{"compound": "C2H3P", "space_group": "Cmc21", "method": "HSE06+D3", "remark": "without LO-TO splitting", "highest zone-center phonon [cm⁻¹]": 3086}
{"compound": "Cu1 In1 Ir1 Zr1", "space_group": "#216", "method": "HSE06 hybrid DFT", "remark": "doubtful: it includes the strain energy of another functional's geometry", "formation energy [eV per atom]": -0.56}
{"compound": "Al1 In2 Sb3", "space_group": "#139", "system": "uniaxially strained by +1.5% along [110]", "method": "r2SCAN meta-GGA", "lattice constant a [Å]": 4.249, "lattice constant c [Å]": 17.88, "density [g/cm³]": 6.401, "mean distance to the nearest neighbour [Å]": 2.913, "shortest distance from In to its first shell of neighbours [Å]": 2.982, "longest distance from In to its first shell of neighbours [Å]": 3.072}
{"compound": "Al2 As2 Ga3 N3", "space_group": "#5", "system": "(001) plane strained biaxially by -3%", "method": "HSE06 hybrid DFT", "volume [Å³ per atom]": 14.1}
{"compound": "Cu3 Sn1", "space_group": "#194", "system": "(112̄0) plane strained biaxially by -1.2%", "method": "r2SCAN meta-GGA", "lattice constant a [Å]": 5.514, "lattice constant c [Å]": 4.191, "density [g/cm³]": 9.187, "mean distance to the nearest neighbour [Å]": 2.601, "shortest distance from Cu to its first shell of neighbours [Å]": 2.568, "longest distance from Cu to its first shell of neighbours [Å]": 3.041, "expt.": "unstrained Cu3 Sn1 (orthorhombic Cu3Ti type, Pmmn): density = 8.9 g/cm³"}
{"compound": "Ni2 Sb1 Sn1", "space_group": "#187", "method": "OFR2", "formation energy [eV per atom]": -0.30}
{"compound": "Be1 Hg3 Se1 Te3", "space_group": "#38", "system": "pressure: 3 GPa", "method": "PBEsol+D3(BJ)", "computed band gap [eV]": 0.00}
{"compound": "O8 Pb1 Zn7", "space_group": "#156", "system": "(0001) plane strained biaxially by +1.5%", "method": "HSE06 hybrid DFT", "computed band gap [eV]": 2.28}
{"compound": "Fe7 Pt9", "space_group": "#139", "method": "HSE06 hybrid DFT", "remark": "not the ground state", "computed band gap [eV]": 0.00}
{"compound": "Ge4 Rh1", "space_group": "#152", "method": "optB88-vdW", "remark": "doubtful: the average over energy may be far from the value at the Fermi level itself, and can even change the other way", "density of states within about 0.4 eV of the Fermi level [states/eV per atom]": 0.266}
{"compound": "Au2 B1 Ga1 Se4", "space_group": "#40", "method": "r2SCAN meta-GGA", "remark": "doubtful: it includes the strain energy of another functional's geometry", "formation energy [eV per atom]": -0.12}
{"compound": "MnAgCuAl", "space_group": "F-43m", "system": "-2% biaxial strain in the (001) plane", "method": "PBEsol+DMFT", "largest lasting moment of a d shell in the paramagnet [μB]": 3.473, "largest instantaneous moment of a d shell [μB]": 3.614}
{"compound": "Au1 La4 Pt3", "space_group": "#25", "method": "HSE06 hybrid DFT", "computed band gap [eV]": 0.00}
{"compound": "Au2 O4 Zn1", "space_group": "#88", "method": "r2SCAN meta-GGA", "density [g/cm³]": 10.34, "mean distance to the nearest neighbour [Å]": 2.021, "lattice constant a [Å]": 5.672, "lattice constant c [Å]": 10.45, "mean distance from the Au site to its 4 nearest neighbours [Å]": 2.018}
{"compound": "Hg5 Mg3 S8", "space_group": "#160", "system": "pressure: 3 GPa", "method": "HSE06 hybrid DFT", "computed smallest direct gap [eV]": 1.384}
{"compound": "Br1 Cl2 I1 Li4", "space_group": "#82", "method": "ωB97X", "computed smallest direct gap [eV]": 10.14}